rev-vdW-DF2 with HSE06 band edges gives interstitial As in alpha-SnO (P4/nmm) (with the pure elements as reservoirs) (remark: an unsure finite-size correction; a lower state may be missing; not checked against measurements) an E_form (EF at midgap) of 2.89 eV and a most stable charge state with the Fermi level at midgap of -1 e.
r²SCAN with HSE06 band edges predicts that Si in an interstitial position (Siᵢ) in wurtzite GaN (Δμi = 0 for all elements, relative to the elemental phases) (remark: a lower state may be missing; not checked against measurements) has an E_form (EF at midgap) of 5.48 eV and a most stable charge state with the Fermi level at midgap of 2 e.
HSE06 hybrid DFT gives an In atom occupying a Si lattice site (In(Si)) in 4H-CSi (Wyckoff position 2b, coordinated by 4 C at an average distance of 1.89 Å, chemical potentials referenced to the elemental phases (Δμi = 0)) (remark: a lower state may be missing; not checked against measurements) an E_form (EF at midgap) of 3.75 eV, a most stable charge state with the Fermi level at midgap of -1 e, a formation energy at the VBM for charge state 0 of 4.87 eV and a formation energy at the VBM for charge state -1 of 5.32 eV.
r²SCAN with HSE06 band edges gives Mg on Ba's site in tetragonal BaTiO3 (P4mm) (with the pure elements as reservoirs) (remark: the perfect host is probably unstable at 0 K; not checked against measurements) an E_form (EF at midgap) of 2.35 eV and a most stable charge state with the Fermi level at midgap of 0.00 e.